r2SCAN gives W substituting for Mo (next to 4 S and 2 Se) in Mo3VS4Se4 in Imm2 (1 in 6) a density of states within about 0.4 eV of the Fermi energy of 0.285 states/eV per atom. PBEsol gives Y4HfN5 in I4/m a density of states within about 0.4 eV of the Fermi energy of 0.138 states/eV per atom. r²SCAN+rVV10 gives Pd substituting for Pt (11-fold site) in HfPt5Al in P4/mmm (1 in 20) a density of states within about 0.4 eV of the Fermi energy of 0.324 states/eV per atom. HSE06 predicts that a neutral missing Ga atom (v_Ga) in Pt2CuGa in P4/mmm (32-atom cell) has a density of states within about 0.4 eV of the Fermi energy of 0.221 states/eV per atom.